compound  space group  system  theory  remark  highest zone-center phonon [cm⁻¹]  lab value
PbO  -  sheet  PBEsol  without LO-TO splitting  480  -
YCd₄BiO₄  P4/mmm, No. 123  -  SevenNet-l3i5 (machine-learned potential)  without LO-TO splitting  407  -
CdHgSSe  R3m, No. 160  -  revPBE+D3(BJ)  without LO-TO splitting  263  -
Li₆O₂ClBr  P4/mmm, No. 123  ε_biax = +2% in the (001) plane, all other strains zero  r2SCAN  without LO-TO splitting  565  -
strontium disilicide  P6/mmm, No. 191  -  PET-OMAD-S (machine-learned potential)  without LO-TO splitting  417  -
MoSSe  -  sheet  GFN1-xTB (tight binding)  without LO-TO splitting  321  -
Pt₆InP  P4/mmm, No. 123  -  PET-MAD-S 1.6 (machine-learned potential)  without LO-TO splitting  184  -
TaMoN2  P63/mmc  -  MACE-MPA-0 (machine-learned potential)  without LO-TO splitting  523  -
Sn₂CGe  P4̄m2, No. 115  at p = 6 GPa  PET-OMat-S (machine-learned potential)  without LO-TO splitting  478  -
cubic LAO  Pm3̄m, No. 221  biaxially strained by -2% in the (001) plane  optB86b-vdW  without LO-TO splitting  746  -
trigonal selenium  -  -  r2SCAN+D3(BJ)  without LO-TO splitting  232  highest zone-centre phonon = 237 cm⁻¹ (trigonal selenium, single crystal, A1, Raman)
rutile tungsten dioxide  -  -  r2SCAN  without LO-TO splitting  722  -